## isolated Cu adatom on Cu(100) with 0.25 ML of Ti substituted into the surface layer
PBEsol results
remark: the added element's arrangement is assumed
nearest-neighbor Cu distance at the lowest-energy site: 2.36 angstrom
adatom z coordinate at its ground-state site, with the clean surface's topmost atom at z = 0: 1.37 angstrom
q_Bader at the most stable adsorption site: -0.22 e
adatom spin moment magnitude (Hirshfeld) at the preferred adsorption site: 0.02 μ_B